DFT results

| crystal | symmetry | case | method | remark | result |
|---|---|---|---|---|---|
| B20 RuSi | - | Na in an interstitial position | r2SCAN meta-GGA | the guest may have taken a host atom's site; this charge state isn't settled | Na–Si nearest-neighbour bond length for charge -1 2.35 Å |
| diamond cubic Si | Fd-3m | Na on Si's site | r2SCAN meta-GGA | - | Na–Si nearest-neighbour bond length for charge 0 2.68 Å; Δr(Na) from the lattice site, q = 0 1.07 Å |